Simulation summary

Na3AmSb2 (P-3m1, #164); r2SCAN+rVV10; Am-site μ_spin magnitude (incl. SOC): 6.24 μ_B
Ca2RhPd3Sn4 (P-4m2); r²SCAN; plasma energy ħω_p: 4.43 eV; root-mean-square Fermi velocity: 5.57 ×10⁵ m/s; λ × ρ0: 15.3 ×10⁻¹⁶ Ω m²; plasma frequency along the direction where it is lowest: 2.27 eV; highest plasma frequency ωp in any direction: 5.18 eV; ρλ product along the best axis: 11.2 ×10⁻¹⁶ Ω m²